First-principles data

We ran r2SCAN+rVV10 on the H_Se defect in orthorhombic Sb2Se3 in #62 (Wyckoff position 4c, coordinated by 3 Sb at an average distance of 2.87 Å) and found that its distance between H and its nearest neighbor Sb in the +1 charge state is 1.75 Å, its distance of the H atom from the lattice site, charge +1 is 0.88 Å, its distance between H and its nearest neighbor Sb in the -1 charge state is 1.75 Å and its distance of the H atom from the lattice site, charge -1 is 1.21 Å.